Calculated properties

We ran DFT (r2SCAN) on Hf3Lu4O12 (P-1) and found that its compression modulus is 185 GPa.